{"formula": "Sc3PTe2", "sg": "C2/c", "xc": "DFT (r2SCAN)", "density of states at the Fermi level with spin-orbit coupling [per eV per atom]": 0.60}
{"formula": "MnOF", "sg": "Imma", "xc": "r2SCAN+U shifted to the HSE06 gap", "photon energy hν at the 1 per micron onset of direct absorption [eV]": 3.67, "computed blueshift of the absorption onset from the bandgap [eV]": 0.41, "photon energy hν at the 10 per micron onset of direct absorption [eV]": 3.83, "coefficient of direct absorption for 589 nm light [per μm]": 0.00, "theoretical maximum power conversion efficiency of a 0.5 μm thick solar cell from direct absorption [%]": 0.7}